First-principles data

gaseous Mo(dmae), name: (2-dimethylaminoethoxo)molybdenum / ωB97M-V//ωB97X-D3(BJ) (remark: a ground state's spin is unsure) / Mo 5s share of the extra electron's orbital in the rearranged anion 86 % / share of the extra electron's orbital in the rearranged anion that lies outside the free atoms' occupied shells 9 % / root-mean-square radius of the extra electron's orbital in the rearranged anion 2.7 Å